First-principles data

* InB3P4 (P-43m): DFT-LDA ΔEf 0.01 eV atom⁻¹
* ZrTi₂VSi₄ (Pmm2): LAK (remark: doubtful: it includes the strain energy of another functional's geometry) ΔEf -0.36 eV atom⁻¹